PBEsol run on Ge3Si11 in R3m, No. 160, neutral missing Si atom (site 7 of 11), 42-atom cell finished: avg. 1NN radial relaxation around the defect (+ outward, − inward) = -0.378 Å, largest atomic shift in the host crystal = 0.411 Å
PBE+D3(BJ) run on NbMo3S8 in Pmm2, No. 25, neutral Nb-on-Mo antisite defect (site 3 of 3), 24-atom cell finished: avg. 1NN radial relaxation around the defect (+ outward, − inward) = 0.030 Å, largest atomic shift in the host crystal = 0.033 Å